{"formula": "the gas-phase dissociative ionization e⁻ + Ge(OH)(dmamp) → Ge(OH)⁺ + dmamp + 2 e⁻", "case": "dmamp: 1-dimethylamino-2-methyl-2-propoxo", "xc": "PBE0-D3(BJ)//ωB97X-D3(BJ)", "remark": "not checked against measurements", "thermochemical threshold energy at 0 K [eV]": 11.18}